DFT (PBE) gives the (100) surface of SiO2 (space group Pna21) (5.1 Å film) a calculated band gap of 5.63 eV. Measurements on bulk SiO2 (hexagonal, P3121) find a band gap of 8.9 eV (direct). r²SCAN+rVV10 gives a two-dimensional crystal of orthorhombic ordered W0.5Mo0.5O3 (space group Pmn2_1) (2-layer) a cleavage energy of 0.45 J/m². DFT (PBE) gives the (111) face of elemental silver (Ag) (7.2 Å slab) a surface energy of 0.77 J/m². In experiments on Ag (Fm-3m), the mean surface energy is 1.14 J/m². AM05 gives the (001) face of CrB-type BaPb (12.0 Å slab) a surface energy of 0.55 J/m². LDA (VWN) gives a sheet of InS a calculated band gap of 1.78 eV. MACE-MPA-0+D3(BJ) (machine-learned potential) predicts that rhombohedral LiNaNbO6Ta (space group R3) has an elastic constant C44 of 60.93 GPa, a highest zone-centre vibration of the computed cell of 912.0 cm⁻¹, an energy of mixing from Li2TaNbO6 and Na2TaNbO6 in the R3 structure of 20.21 meV/atom, a Poisson's ratio (Hill average) of 0.259, a longitudinal speed of sound in a polycrystal of 5.947 km/s and a transverse speed of sound in a polycrystal of 3.393 km/s. DFT (PBEsol) gives the (100) surface of Zn2SeS (space group Pmn21) (7.8 Å film) a calculated band gap of 2.42 eV. HSE06@PBE predicts that a two-dimensional crystal of orthorhombic silicon phosphide (space group Cmc2_1) (2-layer) has an ionization potential of 5.79 eV. PET-MAD-S 1.6+D3(BJ) (machine-learned potential) gives Sc3In2N5 (space group R-3m) a formation energy of -1.39 eV per atom. DFT (PBEsol) predicts that Ta2Nb4CN2 (space group C2) (remark: doubtful: it includes the strain energy of another functional's geometry) has a formation energy of -1.03 eV per atom. DFT (PBE) predicts that the (11-20) face of CSnTi2 MAX phase (7.9 Å slab) has a surface energy of 1.94 J/m². DFT (r2SCAN) gives monoclinic Ag2Co2CuIr7 (space group Pm) (remark: doubtful: it includes the strain energy of another functional's geometry) an energy of mixing from Co9Ag2Cu and Ir9Ag2Cu in the Pm structure of -25.07 meV/atom. r²SCAN+D3(BJ)-ATM gives Y at the Gd position in A-gadolinia (1 in every 12 substituted) a calculated widest gap near the Fermi level of 4.170 eV and a calculated gap between filled and empty levels of 4.170 eV. Measurements on undoped Gd2O3 (cubic, Ia-3) find a band gap of 5.4 eV. DFT (PBEsol) gives Sb at the W position in hexagonal ordered W0.5Mo0.5N (space group P6_3/mmc) (1 in every 8 substituted) a density of states within about 0.4 eV of the Fermi level of 0.409 states/eV per atom. DFT-LDA predicts that orthorhombic aluminum arsenide (AlAs) (space group Cmc2_1) has a density of 3.781 g/cm³ and a mean distance from Al to its 4 nearest neighbours of 2.441 Å. Experiment gives AlAs (F-43m) a density of 3.7 g/cm³. DFT (PBE) predicts that the (001) face of rutile-type iridium dioxide (4.8 Å slab) has a work function of 4.83 eV. DFT (PBEsol) predicts that Sb at the Si position in beta-NaFeO2-type magnesium silicon nitride (1 in every 8 substituted) has a lattice constant a of 5.412 Å, a lattice constant b of 6.476 Å, a lattice constant c of 5.062 Å, a mean distance from the doped site to its 4 nearest neighbours of 2.073 Å and a change in volume per atom of 4.044 %. DFT (PBE) predicts that a neutral Cu vacancy (site 3 of 3) in CdCu3O4 (space group P3m1) (32-atom cell, from the pure elements) has a formation energy of 1.62 eV. DFT (PBEsol) gives the (010) face of orthorhombic S2Se2TeZn5 (space group Imm2) (4.0 Å slab) a calculated smallest direct gap of 1.877 eV. DFT (r2SCAN) predicts that Ga substituting for Ni (next to 8 Al) in MnNi3Al2 (space group P4/mmm) (1 in 12) has a substitution energy of 1.87 eV. DFT (PBEsol) predicts that Mg substituting for Sc (site 1 of 3) in Sc5GaN6 (space group C2/m) (1 in 10) has a calculated widest gap near the Fermi level of 0.594 eV and a calculated gap between filled and empty levels of 0.000 eV. MACE-MPA-0+D3(BJ) (machine-learned potential) gives Hf3Ti3N4O6 (space group Amm2) a formation energy of -2.69 eV per atom. hybrid DFT (HSE06) gives a neutral Ge vacancy in a sheet of GeSSe (-1% in-plane biaxial strain, 36-atom supercell) (remark: doubtful: the step to a band edge, which was taken from another method's bands, may not hold here) a calculated gap between filled and empty levels of 0.000 eV. DFT (r2SCAN) gives BaCeO2F2 (space group R3m) (remark: doubtful) a hole mass (harmonic mean over directions) of 8.617 m_e. DFT (r2SCAN) gives a sheet of Sc4SeTe2S3 (remark: doubtful) an ionization potential of 4.88 eV. DFT (r2SCAN) gives the (010) surface of HfZrN2 (space group C2/m) (6.4 Å film) a work function of 3.95 eV. r²SCAN+rVV10 gives a neutral Mo interstitial in WMo3S8 (space group Pmm2) (24-atom cell, from the pure elements) (remark: doubtful: it includes the strain energy of another functional's geometry) a formation energy of 2.51 eV. r²SCAN+rVV10 gives a neutral Si vacancy (site 6 of 12) in GeSi3 (space group P3m1) (48-atom cell, Si-rich) (remark: doubtful: it includes the strain energy of another functional's geometry) a formation energy of 3.82 eV. hybrid DFT (HSE06) predicts that Li2CuTeS3I (space group Cm) has a calculated band gap of 2.23 eV. HSE03 gives the (111) surface of antifluorite Na2S (space group Fm-3m) (3.8 Å film) an ionization potential of 4.50 eV. SevenNet-0 (machine-learned potential) gives a neutral Ga-on-In antisite (site 1 of 2) in InGa2N3 (space group P3m1) (36-atom cell, from the pure elements) a formation energy of -1.43 eV. PBE0 gives a neutral Ti vacancy in TiO2 (space group P3121) (27-atom cell) a calculated gap between filled and empty levels of 1.756 eV, a net spin moment of the cell of 2 μB and a largest spin moment on one atom of 0.363 μB.